DFT results

crystal & space group & system & theory & remark & result \\
\hline
HBr on the Ge(100)-(2×1):Cl surface, one Cl on every dimer atom & - & intact molecule, surface coverage 0.78 nm^-2 & r2SCAN+rVV10 & - & total Bader charge summed over the adsorbate atoms, net of nuclear charge 0.01 e; adsorption-induced vacuum level shift 0.18 eV \\
quartz (silica) & P3$_{2}$21 & As-H pair (As$_{Si}$–H$_{i}$), charge -1, spin 1/2, about C1 symmetry, nucleus: O with 1 Si at 1.58 Å and 1 As at 1.98 Å, 1.98 Å from the atom with the most spin & DFT-HSE06 & this charge is never the stable one & ¹⁷O hyperfine coupling (A$_{xx}$ + A$_{yy}$ + A$_{zz}$)/3 -56.6 MHz; ¹⁷O anisotropic hfi parameter (A∥ − a)/2 -7.88 MHz; e²qQ/h for ¹⁷O 3.65 MHz; asymmetry parameter η 0.73; Voronoi spin population of the atom 0.055 electrons; l = 0 projected spin population in the atom's PAW sphere 0.006 electrons \\
pseudomorphic Ni on bare WC(0001), ending in W & - & - & rev-vdW-DF2 & the same calculation in r2SCAN+rVV10 missed its lab check on wetting & energy change per atom on transferring metal from its unstrained bulk to monolayer 1 (negative when it wets) -0.33 eV; energy cost per atom of growing monolayer 2 from strain-free bulk metal 0.48 eV; energy cost per atom of growing monolayer 3 from strain-free bulk metal 0.43 eV; surface energy change Δγ at 1 ML, with the film metal referenced to its bulk -0.71 J m⁻² \\
vitreous Hf$_{2}$Si$_{2}$O$_{5}$N$_{2}$ & - & reaction Hf-N + NH3 → Hf-NH2 + H-N of one molecule with one Hf-N bond, at one 2.06 Å bond picked for a low transition state, with the attacked Hf bonded to 3 O and 2 N, and the leaving N to 4 Hf at angles of 94°, 103° and 136° to the bond, at the transition state & r2SCAN+rVV10 & a learned potential made the glass; other bonds change too; the attacked bond doesn't fully break & partial charge of the attacked hafnium from Bader analysis 2.55 e; partial charge (Bader) on the leaving N -1.66 e; net Bader charge on the reacting molecule's N -1.41 e; q$_{Bader}$(transferred H) 0.38 e \\
CH/Mo$_{5}$Si$_{3}$(110) adlayer system with Si termination & - & slab area 1.01 × 10⁻¹⁴ cm² per cell & optB88-vdW//rev-vdW-DF2 & not checked against measurements; the surface itself rearranges & average formation energy per adsorbate with respect to CH$_{4}$ and H$_{2}$ gases, 13.9 adsorbates/nm² 1.75 eV; average formation energy per adsorbate with respect to CH$_{4}$ and H$_{2}$ gases, 14.9 adsorbates/nm² 1.81 eV \\
lone bismuth adatom on suspended monolayer 1H-WS$_{2}$ with one W vacancy and its entire first S coordination shell of six atoms also vacant & - & - & r2SCAN+rVV10 & this method missed its lab check; the empty opening is metastable & binding energy at the global-minimum site with respect to the free atom, positive if bound 6.47 eV; formation energy at the most stable site, referenced to bulk Bi -3.93 eV; energy relative to an adatom on the pristine sheet at its deepest site -6.20 eV \\
gas-phase reaction InCp + HF → InF + CpH & - & - & PBE0-D3(BJ) & not checked against measurements & 298 K reaction enthalpy 16.8 kJ/mol; entropy change of the reaction at 298 K and 1 bar 24 J/(mol K) \\
the reaction MoCl4* + SiI3* → MoCl3* + SiClI3* on Si-terminated tetragonal MoSi2(112) & - & - & r2SCAN+rVV10//rev-vdW-DF2 & this method puts whole depositions too far uphill; an adsorbate has partly split & reaction energy for separately adsorbed reactants and products -1.59 eV \\
the reaction CH2CCH* → CHCCH* + H* on Al-terminated RuAl(100) & - & - & RPBE//rev-vdW-DF2 & not checked against measurements & reaction energy for separately adsorbed reactants and products 0.39 eV \\
hydrogenated amorphous silicon carbonitride (SiCN:H) with 21% H (modelled as Si46N32C26H28) & - & one He atom, at one cell's bottleneck, in a ring of 9 Si, 5 C and 4 N atoms, centred 1.21 Å from the nearest atom of the undisturbed glass, closest contact He to H 1.74 Å, at the transition state & r2SCAN+rVV10 & the glass is a bond-switching model; bonds of the glass change & rigid-host harmonic ω$_{max}$ of the guest 640 cm-1; 2nd highest guest harmonic frequency in the frozen-host approximation 380 cm-1 \\
NaCl-type Al$_{0.75}$Sc$_{0.25}$N with In substituting 16.7% of the cations & - & unstressed, disorder represented by a single Al$_{28}$Sc$_{12}$In$_{8}$N$_{48}$ quasirandom cell & DFT-r2SCAN & not checked against measurements & unit-cell dimension a 4.291 Å \\
amorphous InGaZnO4 of low density (4.75 g/cm³) & - & Zn atom (bonded to 3 O and 1 H; to 4 O without the defect; 1.97 Å from the defect) at an O vacancy holding one H (charge +1; as H on metal; the missing O was bonded to 1 In and 3 Zn; nearest metals Zn at 1.9 Å, In at 1.9 Å, Zn at 2.0 Å, Zn at 3.1 Å and Zn at 3.2 Å) & HSE06 on r2SCAN geometries & such values missed their lab check; a learned potential made the glass & ⁶⁷Zn NMR quadrupolar coupling parameter C_Q -35.7 MHz \\
amorphous InGaZnO_x (In/Ga/Zn molar ratio 3/1/1) & - & O atom (bonded to 2 In and 2 Ga at 1.86 to 2.31 Å), melt-quench model no. 4, without defects & HSE06 on r2SCAN geometries & such values missed their lab check; a learned potential made the glass & C_Q (e²qQ/h) of ¹⁷O -2.51 MHz \\
gas-phase ligand-exchange reaction SiCl(CH$_{3}$)$_{3}$ + Si$_{2}$H$_{6}$ → SiH(CH$_{3}$)$_{3}$ + SiH$_{3}$SiH$_{2}$Cl & - & - & transition-state theory with Eckart tunneling on ωB97M-V//ωB97X-D3(BJ) & not checked against measurements & decadic logarithm of the fraction of reactive collisions in the infinite-pressure limit at 100 °C -30.5; decadic logarithm of the fraction of reactive collisions in the infinite-pressure limit at 200 °C -25.1; decadic logarithm of the fraction of reactive collisions in the infinite-pressure limit at 300 °C -21.6; decadic logarithm of the fraction of reactive collisions in the infinite-pressure limit at 400 °C -19.1 \\
reaction MoH2Cp2* + H* → MoH2(Cp)* + CpH* on Mo(110) precovered with 4.6 H per nm² & - & slab area 1.75 × 10⁻¹⁴ cm² per cell & r2SCAN+rVV10//rev-vdW-DF2 & the same calculation in rev-vdW-DF2 missed its lab check on clean surfaces' barriers; the barrier may be too low, as DFT didn't follow the whole path; DFT didn't follow the whole path & activation energy relative to the separately adsorbed reactants 1.28 eV \\
gas-phase AlF$_{3}$ + AlI$_{3}$ ligand-exchange product complex before dissociation into AlF$_{2}$I and AlFI$_{2}$ & - & spin singlet & PW6B95-D3(BJ)//ωB97X-D3(BJ) & not checked against measurements & H(298 K) − ΣH(free reactants, 298 K) -178.5 kJ/mol \\
the reaction Ir(acac)* → Ir* + acac* on Si-terminated IrSi(011) (axes b < a < c) & - & acac: acetylacetonate & rev-vdW-DF2 & this method puts whole depositions too far uphill & reaction energy for separately adsorbed reactants and products 0.09 eV \\
elementary step Si$_{2}$H$_{6}$* → 2 SiH$_{3}$* on TiSi(210) with Si termination (indexed with b < c < a) & - & - & harmonic transition-state theory on rev-vdW-DF2 & this method missed its lab check on barriers; an adsorbate has partly split & log10(k$_{f}$/s⁻¹) at 200 °C 7.4; log10(k$_{f}$/s⁻¹) at 300 °C 8.4; log10(k$_{f}$/s⁻¹) at 400 °C 9.1 \\
F_O defect in a-In-Zn-O (In/Zn = 5/1) & - & at an O site originally bonded to Zn at 2.04 Å, In at 2.27 Å, In at 2.32 Å, In at 2.43 Å, In at 2.53 Å & HSE06 (relaxed in HSE06) & a learned potential made the glass; not checked against measurements; one site in one model & ΔE for filling V_O with ½F$_{2}$ (q = +2 → +1, E$_{F}$ = E$_{CBM}$, negative if favorable) -4.14 eV \\
Sc_Al–O_N complex at the 180° domain wall lying in the (10-10) plane of wurtzite AlN & - & zigzag inversion domain boundary (IDB*), charge state q = +1, defect at fractional coordinates (0.333, 0.667, 0) and (0.667, 0.333, 0) of the non-polar parent cell, one defect per 93 Å² of wall, planar wall motion & HSE06 on r2SCAN+rVV10 geometries & not checked against measurements & E$_{b}$ of the pristine domain wall (same wall area) 3.071 eV \\
free pair of neutral chromium and rubidium atoms & - & lowest-lying state found, measured from the free-atom dissociation limit & scalar-relativistic ωB97M-V & not checked against measurements & interaction energy ΔE$_{int}$ at 0.6 Å 853.0 eV; interaction energy ΔE$_{int}$ at 0.7 Å 512.2 eV; interaction energy ΔE$_{int}$ at 0.8 Å 312.4 eV; interaction energy ΔE$_{int}$ at 0.9 Å 193.1 eV; interaction energy ΔE$_{int}$ at 1 Å 124.1 eV; interaction energy ΔE$_{int}$ at 1.1 Å 80.63 eV \\
aqueous cleavage of the Si-H bond of SiH(SiH3)2-H (a cluster model of silicon) by OH⁻ with N(CH3)4⁺ & - & 3 additional explicit water molecules, 1 M preassociated etchant, associative pathway & ωB97M-V/SMD//B3LYP-D4 & this method missed its lab check; the change with temperature is unreliable; rough, as its top isn't a saddle & activation free energy at 80 °C (largest rise from the reactants or any earlier minimum) 71.8 kJ/mol; common logarithm of the transition-state theory (TST) rate per bond per second with 1 molar pre-associated etchant at 80 °C 2.2 \\
the reaction SiH2F* → SiHF* + H* on Si/Ti-terminated Ti5Si3(0001) & - & - & rev-vdW-DF2 & this method missed its lab check; the program warned about an electronic state & forward activation barrier from the adsorbed reactant 0.51 eV \\
*ScI$_{3}$ + *AlI$_{2}$ → *AlI$_{3}$ + *ScI$_{2}$ on the mixed Al/Sc-terminated Al$_{3}$Sc(111) surface & - & - & harmonic transition-state theory on RPBE//rev-vdW-DF2 & the barrier may be too low, as DFT didn't follow the whole path & log10 of the reverse rate constant in s⁻¹ at 300 °C, per site at unit coverages 13.0 \\